DFT results

* monoclinic HfO2 [P21/c], Te on O's site, on the O site with 4 Hf neighbours at a mean 2.20 Å, net spin 0 μB at charge +6 and 1 μB at charge +5: HSE06 (remark: it has rearranged away from the named sites; one charge is never the lowest (negative U); an unsure charge correction; such values missed their lab check) E_rel (q = +6, from the q = +5 geometry) 1.66 eV, E_rel (q = +5, from the q = +6 geometry) 2.29 eV